Within transition-state theory on optB88-vdW//r²SCAN+rVV10, the reaction Mo(C6H6)2 → C12H11Mo* + H* (by C-H scission) at a full inhibitor layer of butanethiol (bound by BuSH → C4H9* + S* + ½ H2; 2.7 per nm²) on bare W(110) (1.48 nm² cell, gas at 10 Pa) (remark: not checked against measurements; a structure isn't fully relaxed; from a constrained structure, not a true saddle; the inhibitors move aside, over an unknown barrier; the top may be a constrained point on the way into the layer; the true top may be higher; with estimated vibrations) is found to have a log10 of the reaction probability at 250 °C of -10.2.
The reaction MoOF4 → MoOF3* + F* at a full inhibitor layer of aniline (bound by aniline → C6H6N* + ½ H2; 4.5 per nm²) on TiN (100), bare (1.78 nm² supercell, gas pressure 10 Pa) was studied in transition-state theory on optB88-vdW//r²SCAN+rVV10 (remark: not checked against measurements; from a constrained structure, not a true saddle; the inhibitors move aside, over an unknown barrier; the top may be a constrained point on the way into the layer; with estimated vibrations), where its log10 of the reaction probability at 400 °C equals -8.2.
The reaction [C5H7O2]* + Ru(EtCp)2 → EtCp* + [C5H7O2]Ru(EtCp)* (Ru(EtCp)2 = bis(ethylcyclopentadienyl)ruthenium) at a full inhibitor layer of acetylacetone (enol) (bound by Hacac + OH* → C5H7O2* + H2O; 3.6 per nm²) on a-Al₂O₃ (7.2 OH/nm²) (1.11 nm² supercell, gas pressure 10 Pa) was studied in transition-state theory on HSE06-D3(BJ)//r²SCAN+rVV10 (remark: not checked against measurements; a surface atom is drawn up, over an unknown barrier; from a constrained structure, not a true saddle; one patch of a glass that a learned potential made; the slab has a lower form; with estimated vibrations), where its log10 of the reaction probability at 250 °C equals -42.4.
The reaction N-H* + HfCp(NMe2)3 → N-Hf(C5H5)(NMe2)2* + HNMe2 (HfCp(NMe2)3 = (cyclopentadienyl)tris(dimethylamido)hafnium) at a full inhibitor layer of methanesulfonic acid (bound by MeSO3H + NH2* → CH3SO3* + NH3; 3.4 per nm²), less one molecule per cell, on a-Si₃N₄ surface bearing 4.3 NH₂ groups and 4.3 NH groups per nm² (1.16 nm² supercell, gas pressure 10 Pa) was studied in transition-state theory on optB88-vdW//r²SCAN+rVV10 (remark: not checked against measurements; its edge-sharing tetrahedra may be unusually reactive; no saddle was found; one patch of a glass that a learned potential made; the products lie above the transition state; the slab has a lower form; with estimated vibrations), where its log10 of the reaction probability at 250 °C equals -16.8.